Simulation summary

When AlB$_{2}$O$_{6}$Sb (space group C2, no. 5) (element: B) is calculated with DFT (r2SCAN), the mean B 1s core-level shift due to screening is 3.06 eV.